First-principles data

compound & symmetry & functional & result \\
\hline
V$_2$ZrBaO$_8$ & P$\bar{3}$m1, trigonal & r2SCAN meta-GGA & ε$_{inf}$ 3.69; optical index n 1.92; birefringence Δn 0.076; below-bandgap Fresnel reflectance 0.099; electronic part of the polarisability (α$_{el}$) 22.6 Å³ per formula unit; highest polar LO phonon frequency 988 cm-1 \\
V$_2$Te$_9$ & C2/c, monoclinic & r2SCAN+rVV10 & formation enthalpy -0.21 eV per atom \\